Calculated properties

RPBE//rev-vdW-DF2 predicts that atomic O adsorbed on Si/Ti-terminated C54-TiSi2(131) (axes a < b < c) (remark: the same calculation in rev-vdW-DF2 missed its lab check) has a formation energy with H2O(g) and H2(g) as reference states of -1.49 eV.
DFT-r2SCAN predicts that an In vacancy near the Al2O3/InP(001) interface with In termination (6.5 Å into the InP from interface 1, the upper cation-terminated (001) face of InP against Al2O3, at a site bonded to 4 P, Fermi level at the VBM of InP, against tetragonal In) (remark: one site in one model; not checked against measurements) has a formation energy of the -2 charge state of 5.32 eV and a formation energy of the -3 charge state of 6.11 eV.
optB88-vdW//rev-vdW-DF2 predicts that cyclic CCH(O)CH2CH2CCHCHCH2 adsorbed on the Rh(100) surface (remark: the same calculation in rev-vdW-DF2 missed its lab check) has an E_form (ref. H2O(g), CH4(g), H2(g)) of 6.50 eV.
r2SCAN+rVV10//rev-vdW-DF2 predicts that Mo(PF3) adsorbed on the Mo/N-terminated (001) surface of β-Mo2N (remark: the same calculation in rev-vdW-DF2 missed its lab check) has a ΔE_form (ref. Mo(s), HF(g), PH3(g), H2(g)) of -1.35 eV.
DFT-HSE06 predicts that F on O's site in amorphous Ga-Zn oxide (Ga:Zn = 1:2) (mean over 3 sites with 3 Zn around the defect's anion, Fermi level at the conduction band minimum, against ½F2 and ½O2) (remark: a learned potential made the glass; not checked against measurements; some of its traps are shallow in r2SCAN, and may ionise in a larger cell) has an energy required to form the defect in charge state -1 of 0.47 eV.
rev-vdW-DF2 gives SiF2N(CH3)2 adsorbed on Si-terminated ZrSi2(021) (axes c < a < b) (remark: this method missed its lab check) a ΔEf (references: CH4(g), NH3(g), SiH4(g), HF(g), H2(g)) of -2.28 eV.
DFT-HSE06 gives interstitial O2 in amorphous Ga-Zn-O (Ga:Zn = 2:1) (next to a void, where at charge 0 it settles as triplet-state O2, both O atoms lacking metal bonds, Fermi level at the bottom of the conduction band, O2 gas as the reference state) (remark: a learned potential made the glass; not checked against measurements, and a related check on crystals missed; without dispersion; one site in one model) an energy required to form the defect in charge state 0 of 0.81 eV, an energy required to form the defect in charge state -1 of -0.07 eV and an energy required to form the defect in charge state -2 of -1.29 eV.
r2SCAN+rVV10//rev-vdW-DF2 predicts that CCF3 adsorbed on Ir(111) precovered with 5.8 O per nm² (1.03 nm² cell) (remark: the same calculation in rev-vdW-DF2 missed its lab check on clean surfaces) has an E_form (ref. CH4(g), HF(g), H2(g)) of 3.28 eV and an E_ads − E_ads(clean surface), positive if weaker of 0.49 eV.
DFT-HSE06 predicts that interstitial C near the interface of SiO2 on Si(001) (model 2) (1.3 Å into the Si from interface 1, bonded to 3 Si at charge +1, bonded to 3 Si at charge -2, Fermi level at the VBM of Si, against graphite) (remark: one site in one model; its rebonding leaves an atom further out short of a bond; not checked against measurements) has a formation energy of the -2 charge state of 5.13 eV.
rev-vdW-DF2 predicts that SiH2Cl on CH3O-covered, Si-terminated NbSi2(10-12) (CH3O coverage 7.8 nm⁻²) (surface cell area 1.53 nm²) (remark: this method missed its lab check on clean surfaces; the surface itself rearranges) has an E_form (ref. SiH4(g), HCl(g), H2(g)) of -0.86 eV and an E_ads − E_ads(clean surface), positive if weaker of 0.93 eV.
HISS gives Al-vacancy defect near the interface between Al2O3 and Al0.25Ga0.75N(0001) (6.0 Å into the Al0.25Ga0.75N from interface 1, the Ga face, (0001), of Al0.25Ga0.75N against Al2O3, at a site bonded to 4 N, Fermi level at the VBM of Al0.25Ga0.75N, against fcc Al) (remark: one site in one model; the defect moves or rebonds away from this site; a hybrid's energy for a metal is a doubtful reference; not checked against measurements) a formation energy of the +4 charge state of 5.43 eV, a formation energy of the +3 charge state of 6.04 eV and a formation energy of the +2 charge state of 7.49 eV.
DFT-r2SCAN gives Si on Hf's site near the interface of HfO2 on Si(001) (6.2 Å into the amorphous HfO2 from interface 2, the lower (001) face of Si against HfO2, at a site bonded to 6 O, Fermi level at the VBM of Si, against Si and hcp Hf) (remark: one site in one model; includes a wider rearrangement of the stack; not converged with the cell's size; not checked against measurements) a formation energy of the 0 charge state of 2.77 eV.
DFT-HSE06 gives Si on Hf's site near the interface of HfO2/SiO2 on Si(001) (4.5 Å into the amorphous HfO2 from interface 3, the second interface of SiO2 with HfO2, at a site bonded to 7 O, Fermi level at the VBM of Si, against Si and hcp Hf) (remark: one site in one model; includes a wider rearrangement of the stack; not converged with the cell's size; a hybrid's energy for a metal is a doubtful reference; not checked against measurements) a formation energy of the 0 charge state of 3.07 eV.
RPBE//rev-vdW-DF2 gives CH2OH adsorbed on Ru(0001) with a precoverage of 2.9 PF3 nm⁻² (surface cell area 1.02 nm²) (remark: the same calculation in rev-vdW-DF2 missed its lab check on clean surfaces) an E_form (ref. CH4(g), H2O(g), H2(g)) of 1.76 eV and an E_ads − E_ads(clean surface), positive if weaker of 0.05 eV.
DFT-HSE06 gives O_i near the amorphous SiO2/amorphous InGaZnO4 interface, model 2 (depth 1.9 Å in a-SiO2 from interface 2, 1 O bonds at charge +1, 1 In + 1 Si bonds at charge -2, Fermi level at the a-InGaZnO4 valence-band maximum, referenced to O2 molecules) (remark: one site in one model; includes a wider rearrangement of the stack; the defect moves or rebonds away from this site; not converged with the cell's size; not checked against measurements) a formation energy of the -1 charge state of 3.49 eV and a formation energy of the -2 charge state of 4.62 eV.
HISS gives Al_Hf near the a-HfO2/a-Al2O3 interface (1.1 Å into the amorphous HfO2 from interface 2, at a site bonded to 6 O, Fermi level at the VBM of amorphous HfO2, against fcc Al and hcp Hf) (remark: one site in one model; includes a wider rearrangement of the stack; not converged with the cell's size; a hybrid's energy for a metal is a doubtful reference; not checked against measurements) a formation energy of the +1 charge state of 2.30 eV.
rev-vdW-DF2 predicts that adsorbed AlClF on Al-terminated NiAl(100) (remark: this method missed its lab check) has a ΔE_form (ref. Al(s), HCl(g), HF(g), H2(g)) of -3.97 eV.
r2SCAN+rVV10//rev-vdW-DF2 gives CH3CH2CH2C adsorbed on Co/Si-terminated CoSi2(110) (remark: the same calculation in rev-vdW-DF2 missed its lab check) a formation energy with CH4(g) and H2(g) as reference states of 2.91 eV.
DFT-HSE06 predicts that an O vacancy near the interface of Al2O3 on As-terminated In0.5Ga0.5As(001) (1.3 Å into the amorphous Al2O3 from interface 2, the lower As-terminated (001) face of In0.5Ga0.5As against Al2O3, at a site bonded to 3 Al, Fermi level at the VBM of In0.5Ga0.5As, against O2 molecules) (remark: one site in one model; includes a wider rearrangement of the stack; not converged with the cell's size; not checked against measurements) has a formation energy of the 0 charge state of 5.36 eV.
DFT-r2SCAN gives an O vacancy near the interface of nitrided SiO2 on 4H-SiC(11-20) (2.6 Å into the amorphous SiO2 from interface 1, at a site bonded to 2 Si, Fermi level at the VBM of 4H-SiC, against O2 molecules) (remark: one site in one model; not checked against measurements) a formation energy of the 0 charge state of 5.42 eV.
HISS predicts that interstitial O near the interface of monoclinic HfO2(001) on amorphous SiO2 (5.2 Å into the amorphous SiO2 from interface 2, bonded to 1 O + 2 Si at charge +1, bonded to 2 Si at charge -2, Fermi level at the VBM of monoclinic HfO2, against O2 molecules) (remark: one site in one model; the defect moves or rebonds away from this site; not converged with the cell's size; not checked against measurements) has a formation energy of the -2 charge state of 7.50 eV.
r2SCAN+rVV10//rev-vdW-DF2 predicts that atomic Ta adsorbed on Al-terminated Al3Ta(110) precovered with 17.9 Ta per nm² (surface cell area 1.4 nm²) (remark: the same calculation in rev-vdW-DF2 missed its lab check on clean surfaces) has a formation energy referenced to solid Ta of 0.22 eV and an E_ads − E_ads(clean surface), positive if weaker of -2.19 eV.
DFT-HSE06 gives Ga_Al near the a-Al2O3/a-InGaZnO4 interface (1.3 Å into the amorphous Al2O3 from interface 2, at a site bonded to 4 O, Fermi level at the VBM of amorphous InGaZnO4, against α-Ga and fcc Al) (remark: one site in one model; a hybrid's energy for a metal is a doubtful reference; not checked against measurements) a formation energy of the 0 charge state of 2.95 eV.
RPBE//rev-vdW-DF2 gives CF2C(O)CHC(CF)O adsorbed on Al/Cu-terminated η2-CuAl(001) (axes b < c < a) (remark: the same calculation in rev-vdW-DF2 missed its lab check) a formation energy with H2O(g), CH4(g), HF(g) and H2(g) as reference species of 10.06 eV.